Computed values

Within HSE06 hybrid DFT, Ti on Si's site next to interstitial H in beta-Si3N4 (space group P63/m) (charge -2, spin 1/2, about Cs symmetry, nucleus: N with 2 Si at 1.62 to 1.67 Å and 1 Ti at 1.98 Å, 1.98 Å from the atom with the most spin, mean of 2 alike) is found to have a ¹⁴N A-tensor eigenvalue of smallest magnitude of -0.17 MHz, an intermediate-magnitude principal value of the ¹⁴N hyperfine tensor of -3.90 MHz, a principal ¹⁴N hyperfine coupling constant of largest magnitude of -4.37 MHz and a core-polarization contribution to the ¹⁴N isotropic hyperfine coupling constant of -0.62 MHz.